Calculations on gas-phase negative ion formation via e⁻ + NH2OH → H2NO⁻ + H (parent molecule: hydroxylamine) with r2SCAN-D4//ωB97X-D3(BJ) (remark: not checked against measurements) yield an Eth (thermochemical, 0 K) of 3.00 eV.